Simulation summary

A sheet of zirconium molybdate (+2% biaxial strain in its plane) was studied in DFT (LDA) (remark: doubtful), where its hole effective mass (harmonic mean over directions) equals 5.545 m0. Within DFT (LDA), HfSiC2 [R3m] (remark: doubtful: it includes the strain energy of another functional's geometry) is found to have a formation energy of 0.0 eV/atom.